Computed values

[GGA-PBEsol] Na2LiN3O6 (Cm), neutral nitrogen vacancy (2-fold site), cell size N_atoms = 24: mean outward displacement of first-shell atoms from the defect site = -0.458 angstrom, largest host-atom relaxation distance = 0.768 angstrom
[GGA-PBE] Ge3C (P3m1), neutral germanium-on-carbon antisite (site 1 of 2), cell size N_atoms = 32: mean outward displacement of first-shell atoms from the defect site = 0.260 angstrom, largest host-atom relaxation distance = 0.460 angstrom
[r²SCAN] Ga2Al2AsSb3 (Pm), neutral gallium-on-antimony antisite (site 1 of 3), cell size N_atoms = 32: mean outward displacement of first-shell atoms from the defect site = -0.138 angstrom, largest host-atom relaxation distance = 0.207 angstrom
[GGA-PBEsol] Hf4Zr3Sn (Pmm2), neutral zirconium vacancy (site 1 of 3), cell size N_atoms = 32: mean outward displacement of first-shell atoms from the defect site = -0.032 angstrom, largest host-atom relaxation distance = 0.124 angstrom
[GGA-PBEsol] Mo3CrN4 (P-6m2), neutral molybdenum vacancy (site 1 of 2), cell size N_atoms = 32: mean outward displacement of first-shell atoms from the defect site = 0.025 angstrom, largest host-atom relaxation distance = 0.148 angstrom
[GGA-PBE] Zr2Ge2PCl (P4mm), neutral chlorine-on-phosphorus antisite, cell size N_atoms = 24: mean outward displacement of first-shell atoms from the defect site = 0.106 angstrom, largest host-atom relaxation distance = 0.106 angstrom
[GGA-PBE] GaAlAsSb (R3m), neutral aluminum-on-arsenic antisite, cell size N_atoms = 28: mean outward displacement of first-shell atoms from the defect site = 0.013 angstrom, largest host-atom relaxation distance = 0.090 angstrom
[GGA-PBEsol] TaNbAsP (Imm2), neutral arsenic-on-phosphorus antisite, cell size N_atoms = 36: mean outward displacement of first-shell atoms from the defect site = 0.043 angstrom, largest host-atom relaxation distance = 0.045 angstrom
[GGA-PBE] MnNiTi2O6 (R3), neutral titanium-on-manganese antisite, cell size N_atoms = 40 (remark: doubtful): mean outward displacement of first-shell atoms from the defect site = -0.116 angstrom, largest host-atom relaxation distance = 0.163 angstrom
[GGA-PBEsol] GeSi4C4Sn (Cm), neutral carbon vacancy (site 2 of 4), cell size N_atoms = 30: mean outward displacement of first-shell atoms from the defect site = -0.044 angstrom, largest host-atom relaxation distance = 0.446 angstrom
[GGA-PBE] ScLiSn (F-43m), neutral tin-on-scandium antisite, cell size N_atoms = 24: mean outward displacement of first-shell atoms from the defect site = -0.108 angstrom, largest host-atom relaxation distance = 0.108 angstrom
[GGA-PBEsol] C15 HfW2 (Fd-3m), neutral W vacancy, 24-atom cell: mean outward displacement of first-shell atoms from the defect site = -0.093 angstrom, largest host-atom relaxation distance = 0.095 angstrom
[GGA-PBE] GeSi2N4 (Cc), neutral N vacancy (site 4 of 4), 28-atom cell: mean outward displacement of first-shell atoms from the defect site = -0.067 angstrom, largest host-atom relaxation distance = 0.343 angstrom
[GGA-PBEsol] GeSiC2 (P3m1), neutral C vacancy (next to 4 Ge), 32-atom cell: mean outward displacement of first-shell atoms from the defect site = -0.032 angstrom, largest host-atom relaxation distance = 0.061 angstrom
[DFT-LDA] In2Al2PAs3 (R3m), neutral arsenic vacancy (next to 1 Al and 3 In), cell size N_atoms = 32: mean outward displacement of first-shell atoms from the defect site = -0.240 angstrom, largest host-atom relaxation distance = 0.349 angstrom
[GGA-PBEsol] silver sesquioxide (Fdd2), neutral silver vacancy, cell size N_atoms = 30: mean outward displacement of first-shell atoms from the defect site = -0.074 angstrom, largest host-atom relaxation distance = 0.396 angstrom
[GGA-PBEsol] MnFe6Co (Amm2), neutral Fe vacancy (site 1 of 4), 32-atom cell: mean outward displacement of first-shell atoms from the defect site = -0.069 angstrom, largest host-atom relaxation distance = 0.076 angstrom
[r²SCAN] Sn3Se2Te (Immm), neutral selenium-on-tellurium antisite, cell size N_atoms = 30: mean outward displacement of first-shell atoms from the defect site = -0.092 angstrom, largest host-atom relaxation distance = 0.133 angstrom
[r²SCAN] NaReO4 (C2/c), neutral Na vacancy, 24-atom cell: mean outward displacement of first-shell atoms from the defect site = 0.064 angstrom, largest host-atom relaxation distance = 0.124 angstrom
[GGA-PBE] CuIn2O4 (Fd-3m), neutral copper vacancy, cell size N_atoms = 28: mean outward displacement of first-shell atoms from the defect site = 0.177 angstrom, largest host-atom relaxation distance = 0.186 angstrom
[r²SCAN] lanthanum hexaboride (Pm-3m), neutral boron vacancy, cell size N_atoms = 28: mean outward displacement of first-shell atoms from the defect site = -0.010 angstrom, largest host-atom relaxation distance = 0.029 angstrom
[DFT-LDA] InGa2As3 (P1), neutral gallium vacancy (site 2 of 4), cell size N_atoms = 24: mean outward displacement of first-shell atoms from the defect site = -0.269 angstrom, largest host-atom relaxation distance = 0.373 angstrom
[GGA-PBE] MgCdGa4O8 (F-43m), neutral gallium vacancy, cell size N_atoms = 28: mean outward displacement of first-shell atoms from the defect site = 0.228 angstrom, largest host-atom relaxation distance = 0.280 angstrom
[GGA-PBEsol] ordered Si0.5Ge0.5 (R-3m), neutral germanium vacancy, cell size N_atoms = 64: mean outward displacement of first-shell atoms from the defect site = -0.380 angstrom, largest host-atom relaxation distance = 0.461 angstrom